PBE run on trigonal Al2Nb3TiC2 (space group P3m1, no. 156), neutral Ti vacancy defect, 32-atom cell finished: avg. 1NN radial relaxation around the defect (+ outward, − inward) = 0.075 Å, largest atomic shift in the host crystal = 0.076 Å
PBE run on orthorhombic AlGa3P4 (space group Pmm2, no. 25), neutral Al antisite on the Ga site (site 2 of 2), 32-atom cell finished: avg. 1NN radial relaxation around the defect (+ outward, − inward) = -0.005 Å, largest atomic shift in the host crystal = 0.005 Å
PBE run on orthorhombic Mg6As2BiSb (space group Fmm2, no. 42), neutral As vacancy defect, 30-atom cell finished: avg. 1NN radial relaxation around the defect (+ outward, − inward) = 0.078 Å, largest atomic shift in the host crystal = 0.550 Å
r2SCAN run on NaMgAs (space group P4/nmm), neutral Mg vacancy, 48-atom cell finished: avg. 1NN radial relaxation around the defect (+ outward, − inward) = 0.111 Å, largest atomic shift in the host crystal = 0.236 Å